Computed values

Compound & Symmetry & Functional & Shear modulus (Hill average) [GPa] & Young's modulus (Hill average) [GPa] & Poisson's ratio (Hill average) & Longitudinal speed of sound in a polycrystal [km/s] & Transverse speed of sound in a polycrystal [km/s] & Elastic Debye temperature [K] & experiment \\
\hline
TaW4 & C2/m, monoclinic & EAM (force field) & 135.8 & 351.4 & 0.294 & 4.976 & 2.689 & 353.1 & Ta0.20W0.80 (alloy, A2 (bcc), Im-3m): Debye temperature 354 K (calorimetric, low-temperature limit); Ta0.2W0.8 (alloy, Im-3m): Young's modulus 321 GPa (polycrystal, powder metallurgy, read from smoothed curve) \\